Simulation summary

formula & space group & theory & result \\
\hline
BiOsSe & P21/c & DFT (r2SCAN) & shear modulus 83 GPa; Young's modulus 206 GPa \\
HfPtSi & Pnma, no. 62 & DFT (r2SCAN) & density 13.89 g/cm³; cohesive energy 6.73 eV/atom; states at Fermi level 0.07 per eV per atom \\
Rb$_7$Mn$_8$F$_{23}$ & Amm2, no. 38 & r2SCAN+U & energy of formation -3.00 eV/atom \\
CoSi2O5 & Cccm & r2SCAN+U & density 1.97 g/cm³; energy above competing phases 68 meV/atom \\